Calculated properties

r2SCAN+rVV10 predicts that Ba$_{4}$SbS$_{2}$ in Cmcm has a V/N of 38.3 Å3/atom.

r²SCAN gives KFeInH$_{6}$ in P312 a V/N of 11.8 Å3/atom.

r²SCAN gives Hf2VZn in P4/mmm a V/N of 18.3 Å3/atom.

r²SCAN predicts that Mn$_{3}$Co in P4/mmm has a V/N of 12.9 Å3/atom.

r²SCAN gives HfVSi in Pnma a V/N of 15.8 Å3/atom.

r²SCAN gives Zr6FeZn in I4/mmm a V/N of 20.4 Å3/atom.

r²SCAN gives Mg$_{5}$MnSe$_{6}$ in C2/m a V/N of 20.4 Å3/atom.

r²SCAN gives Cu$_{2}$Au$_{6}$Ge in C2/m a V/N of 16.3 Å3/atom.

r2SCAN+rVV10 gives C9H23N3Si in P-1 a V/N of 8.2 Å3/atom.

r2SCAN+U gives NiMnSbO6 in P-31c a V/N of 10.4 Å3/atom.

r²SCAN predicts that Zr$_{3}$RhAl$_{3}$Si$_{2}$ in P$\bar{6}$2m has a V/N of 16.8 Å3/atom.

r2SCAN+U predicts that NiTcO5 in C2/c has a V/N of 14.9 Å3/atom.